Computed values

trigonal Ga₃Ba₃Si₂SbO₁₄ (space group P321) / DFT-PBEsol / median energy of the optical transitions 10.05 eV
tetragonal VTaSi₂As₂ (space group P4mm) / DFT-PBEsol / energy of formation -0.55 eV per atom